At the r2SCAN level, LiYSb [P63/mmc] shows a calculated band gap of 0.00 eV.
At the HSE06 level, NaBaAs [P-62m] shows a calculated band gap of 1.36 eV.
According to r2SCAN, Sc2CuGa3 [I-42d] has a calculated band gap of 0.00 eV.
According to PBE0, GdScWO6 [Pna21] has a calculated band gap of 5.68 eV.